Calculated properties

Formula, Symmetry, Functional, Remark, Result
(001) MgSb2S4 surface, #12, r²SCAN+rVV10, -, IP 5.64 eV
CoIn2GaO6, #38, r²SCAN, the magnetic order is undecided, maximum magnetic moment on an individual atom 2.55 μ_B; magnetization 0.00 T
Ge2S4F, C2221, r²SCAN+rVV10, -, E_form -0.74 eV atom⁻¹
MgBe(SeO4)2, #81, r²SCAN, -, bulk modulus 22 GPa
Zn6TcO8, #225, r²SCAN, -, volume per atom 10.5 Å³/atom
Sr2Cu8Fe6O15, #5, r²SCAN+U, -, modulus of elasticity in shear 23 GPa; tensile modulus 63 GPa
Bi2PoTe2, #166, r²SCAN+D4, -, crystallographic density Dx 8.10 g/cm^3; energy above the lowest-energy combination of other phases 22 meV/atom
La2Ge2VN5, P-4, r²SCAN, -, volume per atom 16.8 Å³/atom